crystal & symmetry & system & method & electron work function [eV] \\
\hline
L21 GaMnCo2(110) surface & - & 6.1 Å film & DFT-PBE & 4.66 \\
MoNbN2(11-20) surface & P-6m2, No. 187 & 8.9 Å film & DFT (LDA) & 4.47 \\